According to DFT (r2SCAN), an In atom (bonded to 5 O; 3.47 Å from the defect) at interstitial H (charge -1; as H on metal; nearest metals Zn at 1.6 Å, Zn at 1.7 Å, Zn at 3.0 Å, Ga at 3.1 Å and Zn at 3.2 Å) in glassy InGaZnO₄ (remark: such values missed their lab check, which had only other elements; a learned potential made the glass; usually not the lowest form at this charge) has a ¹¹⁵In NMR quadrupolar coupling parameter C_Q of 270 MHz and an asymmetry parameter of the nuclear quadrupole interaction of 0.70.